According to r2SCAN+rVV10, the (101) monoclinic MnAlCl6 surface (C2, No. 5) has a surface energy of 0.2 J/m².